HSE06 gives ordered MgSe₀.₅S₀.₅ (P4̄m2) a HSE06 bulk modulus of 54 GPa, a G_HSE06 of 19 GPa and a HSE06 Young's modulus of 52 GPa.
r2SCAN gives TiNb₄C₄ (C2/m) a modulus of rigidity of 154 GPa and an elastic modulus (E) of 382 GPa.
r2SCAN+rVV10 predicts that NaTe (Pbcn) has a volume per atom of 29.7 A^3/atom.
r2SCAN+rVV10 predicts that the Ag₃BiTe₄(110) surface (I4̄2m) has a work function φ of 4.82 eV.